At the r2SCAN level, Fe4AlB4 (#71) shows a maximum on-site magnetic moment of 2.01 μ_B, a saturation magnetization of 1.03 T, an absolute spin polarisation at the Fermi level of 40 % and a lowest energy among non-FM spin configurations, referenced to FM of 34 meV per magnetic atom.

At the HSE06 level, AcAl3Te6 (#130) shows a calculated band-gap energy of 2.06 eV.

At the r2SCAN+D4 level, VO(AsO4) (#85) shows a D_calc of 4.10 g/cm^3 and an energy relative to the most stable decomposition products of 9 meV per atom.

According to r2SCAN, a (001) slab of Ni26Bi15S16 (#6) (remark: on the Ni5S8 side of (001), nearest to Ni) has a r2SCAN E_act for surface dissociation of H2 (gas-phase initial state) of 0.13 eV and a r2SCAN saddle-point energy for H2 dissociation of 0.13 eV.